{"formula": "neutral Fe atom interacting with a neutral Sb atom in vacuum", "case": "lowest electronic state found", "xc": "scalar-relativistic r²SCAN", "highest occupied orbital energy (0.7 Å apart) [eV]": -5.18, "highest occupied orbital energy (0.8 Å apart) [eV]": -5.20, "highest occupied orbital energy (0.9 Å apart) [eV]": -5.26, "highest occupied orbital energy (1 Å apart) [eV]": -5.18, "highest occupied orbital energy (1.1 Å apart) [eV]": -5.32, "highest occupied orbital energy (1.2 Å apart) [eV]": -4.22}
{"formula": "neutral Ba atom interacting with a neutral Ir atom in vacuum", "case": "lowest electronic state found", "xc": "scalar-relativistic r²SCAN", "highest occupied orbital energy (1.5 Å apart) [eV]": -2.96, "highest occupied orbital energy (1.6 Å apart) [eV]": -3.06, "highest occupied orbital energy (1.8 Å apart) [eV]": -3.32, "highest occupied orbital energy (2 Å apart) [eV]": -3.65, "highest occupied orbital energy (2.2 Å apart) [eV]": -3.30}
{"formula": "neutral C atom interacting with a neutral P atom in vacuum", "case": "lowest electronic state found", "xc": "scalar-relativistic r²SCAN", "highest occupied orbital energy (0.3 Å apart) [eV]": -2.57, "highest occupied orbital energy (0.35 Å apart) [eV]": -2.78, "highest occupied orbital energy (0.4 Å apart) [eV]": -2.80, "highest occupied orbital energy (0.45 Å apart) [eV]": -2.76, "highest occupied orbital energy (0.5 Å apart) [eV]": -2.72, "highest occupied orbital energy (0.6 Å apart) [eV]": -2.64}
{"formula": "neutral H atom interacting with a neutral Sb atom in vacuum", "case": "lowest electronic state found", "xc": "scalar-relativistic r²SCAN", "highest occupied orbital energy (0.6 Å apart) [eV]": -6.07, "highest occupied orbital energy (0.7 Å apart) [eV]": -6.27, "highest occupied orbital energy (0.8 Å apart) [eV]": -6.22, "highest occupied orbital energy (0.9 Å apart) [eV]": -6.07, "highest occupied orbital energy (1 Å apart) [eV]": -5.95, "highest occupied orbital energy (1.1 Å apart) [eV]": -5.88}
{"formula": "neutral P atom interacting with a neutral Sc atom in vacuum", "case": "lowest electronic state found", "xc": "scalar-relativistic r²SCAN", "highest occupied orbital energy (0.45 Å apart) [eV]": -3.19, "highest occupied orbital energy (0.5 Å apart) [eV]": -3.60, "highest occupied orbital energy (0.6 Å apart) [eV]": -4.17, "highest occupied orbital energy (0.7 Å apart) [eV]": -3.83, "highest occupied orbital energy (0.8 Å apart) [eV]": -4.56, "highest occupied orbital energy (0.9 Å apart) [eV]": -2.93}
{"formula": "neutral Ba atom interacting with a neutral Hg atom in vacuum", "case": "lowest electronic state found", "xc": "scalar-relativistic r²SCAN", "highest occupied orbital energy (0.4 Å apart) [eV]": -4.27, "highest occupied orbital energy (0.45 Å apart) [eV]": -4.76, "highest occupied orbital energy (0.5 Å apart) [eV]": -4.41, "highest occupied orbital energy (0.6 Å apart) [eV]": -4.62, "highest occupied orbital energy (0.7 Å apart) [eV]": -2.23, "highest occupied orbital energy (0.8 Å apart) [eV]": -2.86}
{"formula": "an isolated pair of neutral Ar and Lu atoms", "case": "lowest electronic state found", "xc": "scalar-relativistic r²SCAN", "highest occupied orbital energy (3.5 Å apart) [eV]": -2.56}
{"formula": "an isolated pair of neutral Ni and Ta atoms", "case": "lowest electronic state found", "xc": "scalar-relativistic r²SCAN", "highest occupied orbital energy (1.4 Å apart) [eV]": -3.89, "highest occupied orbital energy (1.5 Å apart) [eV]": -3.80, "highest occupied orbital energy (1.6 Å apart) [eV]": -3.71, "highest occupied orbital energy (1.8 Å apart) [eV]": -3.56, "highest occupied orbital energy (2 Å apart) [eV]": -3.51}
{"formula": "neutral B atom interacting with a neutral Al atom in vacuum", "case": "lowest electronic state found", "xc": "scalar-relativistic r²SCAN", "highest occupied orbital energy (0.7 Å apart) [eV]": -6.22, "highest occupied orbital energy (0.8 Å apart) [eV]": -6.14, "highest occupied orbital energy (0.9 Å apart) [eV]": -6.15, "highest occupied orbital energy (1 Å apart) [eV]": -6.11, "highest occupied orbital energy (1.1 Å apart) [eV]": -5.66, "highest occupied orbital energy (1.2 Å apart) [eV]": -5.22}
{"formula": "neutral O atom interacting with a neutral Lu atom in vacuum", "case": "lowest electronic state found", "xc": "scalar-relativistic r²SCAN", "highest occupied orbital energy (0.5 Å apart) [eV]": -3.86, "highest occupied orbital energy (0.6 Å apart) [eV]": -2.92, "highest occupied orbital energy (0.7 Å apart) [eV]": -3.28, "highest occupied orbital energy (0.8 Å apart) [eV]": -2.37, "highest occupied orbital energy (0.9 Å apart) [eV]": -2.98, "highest occupied orbital energy (1 Å apart) [eV]": -3.21}
{"formula": "an isolated pair of neutral Br and W atoms", "case": "lowest electronic state found", "xc": "scalar-relativistic r²SCAN", "highest occupied orbital energy (0.8 Å apart) [eV]": -3.45, "highest occupied orbital energy (0.9 Å apart) [eV]": -3.54, "highest occupied orbital energy (1 Å apart) [eV]": -3.58, "highest occupied orbital energy (1.1 Å apart) [eV]": -4.37, "highest occupied orbital energy (1.2 Å apart) [eV]": -4.55, "highest occupied orbital energy (1.3 Å apart) [eV]": -4.04}
{"formula": "an isolated pair of neutral Mg and Te atoms", "case": "lowest electronic state found", "xc": "scalar-relativistic r²SCAN", "highest occupied orbital energy (0.6 Å apart) [eV]": -2.87, "highest occupied orbital energy (0.7 Å apart) [eV]": -5.19, "highest occupied orbital energy (0.8 Å apart) [eV]": -6.05, "highest occupied orbital energy (0.9 Å apart) [eV]": -6.17, "highest occupied orbital energy (1 Å apart) [eV]": -6.22, "highest occupied orbital energy (1.1 Å apart) [eV]": -6.20}
{"formula": "neutral Na atom interacting with a neutral Te atom in vacuum", "case": "lowest electronic state found", "xc": "scalar-relativistic r²SCAN", "highest occupied orbital energy (0.25 Å apart) [eV]": -3.22, "highest occupied orbital energy (0.3 Å apart) [eV]": -2.99, "highest occupied orbital energy (0.35 Å apart) [eV]": -1.93, "highest occupied orbital energy (0.45 Å apart) [eV]": -1.85, "highest occupied orbital energy (0.5 Å apart) [eV]": -2.01, "highest occupied orbital energy (0.6 Å apart) [eV]": -2.99}
{"formula": "neutral Ti atom interacting with a neutral V atom in vacuum", "case": "lowest electronic state found", "xc": "scalar-relativistic r²SCAN", "highest occupied orbital energy (0.2 Å apart) [eV]": -4.30, "highest occupied orbital energy (0.25 Å apart) [eV]": -4.09, "highest occupied orbital energy (0.3 Å apart) [eV]": -2.96, "highest occupied orbital energy (0.35 Å apart) [eV]": -3.04, "highest occupied orbital energy (0.4 Å apart) [eV]": -2.86, "highest occupied orbital energy (0.45 Å apart) [eV]": -2.67}
{"formula": "neutral Ru atom interacting with a neutral Ag atom in vacuum", "case": "lowest electronic state found", "xc": "scalar-relativistic r²SCAN", "highest occupied orbital energy (0.35 Å apart) [eV]": -5.56, "highest occupied orbital energy (0.4 Å apart) [eV]": -4.93, "highest occupied orbital energy (0.45 Å apart) [eV]": -4.82, "highest occupied orbital energy (0.5 Å apart) [eV]": -4.74, "highest occupied orbital energy (0.6 Å apart) [eV]": -4.60, "highest occupied orbital energy (0.7 Å apart) [eV]": -4.46}
{"formula": "an isolated pair of neutral Be and Sr atoms", "case": "lowest electronic state found", "xc": "scalar-relativistic r²SCAN", "highest occupied orbital energy (1.4 Å apart) [eV]": -3.58, "highest occupied orbital energy (1.5 Å apart) [eV]": -3.59, "highest occupied orbital energy (1.6 Å apart) [eV]": -3.60, "highest occupied orbital energy (1.8 Å apart) [eV]": -3.62, "highest occupied orbital energy (2 Å apart) [eV]": -3.25, "highest occupied orbital energy (2.2 Å apart) [eV]": -2.81}
{"formula": "neutral Ti atom interacting with a neutral Tl atom in vacuum", "case": "lowest electronic state found", "xc": "scalar-relativistic r²SCAN", "highest occupied orbital energy (0.7 Å apart) [eV]": -3.42, "highest occupied orbital energy (0.8 Å apart) [eV]": -2.26, "highest occupied orbital energy (0.9 Å apart) [eV]": -3.60, "highest occupied orbital energy (1 Å apart) [eV]": -3.64, "highest occupied orbital energy (1.1 Å apart) [eV]": -3.57, "highest occupied orbital energy (1.2 Å apart) [eV]": -3.95}
{"formula": "neutral Ar atom interacting with a neutral Nb atom in vacuum", "case": "lowest electronic state found", "xc": "scalar-relativistic r²SCAN", "highest occupied orbital energy (0.6 Å apart) [eV]": -4.57, "highest occupied orbital energy (0.7 Å apart) [eV]": -3.72, "highest occupied orbital energy (0.8 Å apart) [eV]": -4.28, "highest occupied orbital energy (0.9 Å apart) [eV]": -4.56, "highest occupied orbital energy (1 Å apart) [eV]": -3.79, "highest occupied orbital energy (1.1 Å apart) [eV]": -4.46}
{"formula": "neutral Li atom interacting with a neutral Ca atom in vacuum", "case": "lowest electronic state found", "xc": "scalar-relativistic r²SCAN", "highest occupied orbital energy (0.3 Å apart) [eV]": -3.29, "highest occupied orbital energy (0.35 Å apart) [eV]": -3.26, "highest occupied orbital energy (0.4 Å apart) [eV]": -3.27, "highest occupied orbital energy (0.45 Å apart) [eV]": -3.35, "highest occupied orbital energy (0.5 Å apart) [eV]": -3.52, "highest occupied orbital energy (0.6 Å apart) [eV]": -3.26}
{"formula": "neutral S atom interacting with a neutral Cr atom in vacuum", "case": "lowest electronic state found", "xc": "scalar-relativistic r²SCAN", "highest occupied orbital energy (1.1 Å apart) [eV]": -4.30, "highest occupied orbital energy (1.2 Å apart) [eV]": -3.65, "highest occupied orbital energy (1.3 Å apart) [eV]": -4.06, "highest occupied orbital energy (1.4 Å apart) [eV]": -3.70, "highest occupied orbital energy (1.5 Å apart) [eV]": -3.86, "highest occupied orbital energy (1.6 Å apart) [eV]": -4.05}
{"formula": "neutral B atom interacting with a neutral Lu atom in vacuum", "case": "lowest electronic state found", "xc": "scalar-relativistic r²SCAN", "highest occupied orbital energy (0.45 Å apart) [eV]": -5.29, "highest occupied orbital energy (0.5 Å apart) [eV]": -4.91, "highest occupied orbital energy (0.6 Å apart) [eV]": -4.41, "highest occupied orbital energy (0.7 Å apart) [eV]": -4.20, "highest occupied orbital energy (0.8 Å apart) [eV]": -4.19, "highest occupied orbital energy (0.9 Å apart) [eV]": -4.29}
{"formula": "neutral Li atom interacting with a neutral Ar atom in vacuum", "case": "lowest electronic state found", "xc": "scalar-relativistic r²SCAN", "highest occupied orbital energy (1.2 Å apart) [eV]": -2.89, "highest occupied orbital energy (1.3 Å apart) [eV]": -2.81, "highest occupied orbital energy (1.4 Å apart) [eV]": -2.76, "highest occupied orbital energy (1.5 Å apart) [eV]": -2.72, "highest occupied orbital energy (1.6 Å apart) [eV]": -2.70, "highest occupied orbital energy (1.8 Å apart) [eV]": -2.69}
{"formula": "neutral Si atom interacting with a neutral K atom in vacuum", "case": "lowest electronic state found", "xc": "scalar-relativistic r²SCAN", "highest occupied orbital energy (0.15 Å apart) [eV]": -3.61, "highest occupied orbital energy (0.2 Å apart) [eV]": -2.56, "highest occupied orbital energy (0.25 Å apart) [eV]": -2.36, "highest occupied orbital energy (0.3 Å apart) [eV]": -2.27, "highest occupied orbital energy (0.35 Å apart) [eV]": -2.24, "highest occupied orbital energy (0.4 Å apart) [eV]": -6.59}
{"formula": "an isolated pair of neutral O and V atoms", "case": "lowest electronic state found", "xc": "scalar-relativistic r²SCAN", "highest occupied orbital energy (0.125 Å apart) [eV]": -3.32, "highest occupied orbital energy (0.15 Å apart) [eV]": -3.13, "highest occupied orbital energy (0.2 Å apart) [eV]": -2.91, "highest occupied orbital energy (0.25 Å apart) [eV]": -2.80, "highest occupied orbital energy (0.3 Å apart) [eV]": -2.88, "highest occupied orbital energy (0.35 Å apart) [eV]": -3.04}